Calculated properties

double perovskite strontium zinc tungstate (No. 14), -1.5% uniaxial strain along [010]
functional: GGA-PBEsol
remark: doubtful
effective mass of electrons: 1.91 m0

ordered Ge₀.₅Si₀.₅O₂ (No. 31)
functional: GGA-PBEsol
effective mass of electrons: 0.37 m0

O₉SnSr₃Ti₂ (No. 123)
functional: GGA-PBE
effective mass of electrons: 0.64 m0

tribarium tungstate (Ba₃WO₆) (No. 148), +1.6% biaxial strain in the (0001) plane, other dimensions held
functional: GGA-PBEsol
effective mass of electrons: 1.01 m0

BiO₆Pb₂Sc (No. 225)
functional: GGA-PBE
effective mass of electrons: 0.45 m0

Mg₃SeTe₂ (No. 186)
functional: GGA-PBE
effective mass of electrons: 0.20 m0

BaHfO₇Ti₂ (No. 74), at 16 GPa
functional: r2SCAN+rVV10
remark: doubtful: the result may have an error that comes from the set-up or the analysis
effective mass of electrons: 0.89 m0

ordered HfSi₀.₅Ge₀.₅O₄ (No. 44)
functional: DFT-LDA
effective mass of electrons: 0.43 m0

ordered InSe₀.₅S₀.₅ (No. 160)
functional: PBEsol+D3(BJ)
effective mass of electrons: 0.09 m0

ordered TlMg₀.₅Zn₀.₅H₃ (No. 225), +2.4% biaxial strain in the (110) plane
functional: mBJ
effective mass of electrons: 0.31 m0

ordered WS₀.₅Se₁.₅, two-dimensional (2D) nanosheet, +2% uniaxial strain in its plane, at right angles to a shortest lattice vector
functional: GGA-PBEsol
effective mass of electrons: 0.30 m0

BMgNaO₃ (No. 15), -0.5% uniaxial strain along [100]
functional: GGA-PBE
effective mass of electrons: 0.46 m0

NaH6TeO6F (R3), -1.6% uniaxial strain along [0001]
functional: GGA-PBE
effective mass of electrons: 0.74 m0

Ba2Bi2O5 (P21/c), +2.4% biaxial strain in the (001) plane, other dimensions held
functional: BLYP
effective mass of electrons: 0.58 m0

AlAs₂Ga₂P (No. 6)
functional: PBE+D3(BJ)
remark: doubtful
effective mass of electrons: 0.17 m0

fluorite CdF2 (Fm-3m), at 12 GPa
functional: PBE+D3
effective mass of electrons: 0.38 m0
measured: CdF2 (Fm-3m) at ambient pressure: electron mass = 0.4 m_e